rhombohedral S₆TeZn₇ [R3m], neutral Zn vacancy (site 6 of 7), 42-atom cell, from the pure elements
functional: SevenNet-l3i5 (machine-learned potential)
formation energy: 1.97 eV

cubic O₂Pt(111) surface [Pa3̄], 8.5 Å film
functional: r²SCAN
surface energy: 1.58 J/m2